First-principles data

crystal, system, theory, remark, result
"InP:Hg (F-43m, N_Hg = 6.1×10²⁰ cm⁻³, 3.12% of In sites)", "periodic doping, neutral charge state, lattice vectors held at pristine r2SCAN+rVV10 values, SOC off", LAK on r2SCAN geometries, not checked against measurements, Ω_cell × rms hole–dopant matrix element M_kk′ for k and k′ 0.53 Å⁻¹ apart at 0.23 eV from the band edge 90 eV Å³
"hydroxylated α-cristobalite SiO₂(101) (single silanols, 4.9 OH/nm²)", "gain peak (mostly the O-H stretch of OH bonded to Hf and Si) in the infrared difference spectrum (after less before, reacting groups only, field normal to the surface, 20 cm-1 line width) of the step O-Hf(OMe)3* → O-HfH(OMe)2* + H2C=O (earlier: Hf(OMe)4 monomer binds at O-H and loses OMe as MeOH), 1.6 nm² supercell", r2SCAN+rVV10, such values missed their lab check in r2SCAN+rVV10; the product may have lower forms, harmonic frequency ω 3701 cm-1